DFT results

According to AK13, GaAlAsSb (space group Pmm2) (-1.5% biaxial strain in the (001) plane) has a calculated minimum direct band gap of 1.287 eV.

According to DFT (r2SCAN), CaO$_4$Ru (space group I4$_1$/a) has a calculated minimum direct band gap of 0.875 eV.

At the optB86b-vdW level, chalcopyrite CuAlSe2 (space group I-42d) shows a calculated minimum direct band gap of 1.024 eV. In the lab, it shows a band gap of 2.6 eV.

According to rev-vdW-DF2, Ca$_2$Hf$_2$O$_7$Sr (space group I4/mmm) has a calculated minimum direct band gap of 3.875 eV.

At the DFT (r2SCAN) level, MgSSeZn (space group P$\bar{4}$m2) (biaxially strained by +1% in the (001) plane) shows a calculated minimum direct band gap of 2.698 eV.

At the DFT (r2SCAN) level, BaSr5SSe3Te2 (space group Cm) (-0.8% uniaxial strain along [100]) shows a calculated minimum direct band gap of 2.349 eV.

According to TASK, Cl$_3$F (space group Cmc2$_1$) (under an applied pressure of 8 GPa) has a calculated minimum direct band gap of 3.124 eV.

At the DFT (r2SCAN) level, OSeZr (space group P4/nmm) shows a calculated minimum direct band gap of 1.013 eV.

At the hybrid DFT (HSE06) level, CsPt$_2$Se$_3$ (space group R$\bar{3}$m) shows a calculated minimum direct band gap of 1.778 eV.

At the hybrid DFT (HSE06) level, Al4CO4 (space group Cmc21) (-1% uniaxial strain along [010]) shows a calculated minimum direct band gap of 5.355 eV.

At the rSCAN level, CsS (space group P$\bar{6}$m2) shows a calculated minimum direct band gap of 2.322 eV.

At the WC level, HfO$_8$Sn$_3$ (space group P$\bar{4}$m2) shows a calculated minimum direct band gap of 2.437 eV.

According to hybrid DFT (HSE06), ClCuO$_2$Sr$_2$ (space group R$\bar{3}$m) (using the Sr$_2$CuO$_2$Br cell parameters) has a calculated minimum direct band gap of 4.347 eV.

According to hybrid DFT (HSE06), K5AgO2S (space group P4/mmm) (on the lattice of K5AuO2S) has a calculated minimum direct band gap of 2.965 eV.

At the hybrid DFT (HSE06) level, AlInP$_2$ (space group P$\bar{4}$m2) (biaxially strained by +3% in the (100) plane) shows a calculated minimum direct band gap of 1.827 eV. Measurements on Al0.5In0.5P (alloy, F-43m) find a smallest direct gap of 2.61 eV (film, 6e+17 carriers per cm³, p-type cladding layer in laser structure, photoreflectance).

According to BEEF-vdW, S$_2$Se (space group C2) (+1% [010] uniaxial strain) (remark: doubtful: it relaxed to a cell whose proportions differ from the given one's by over 8%) has a calculated minimum direct band gap of 2.142 eV.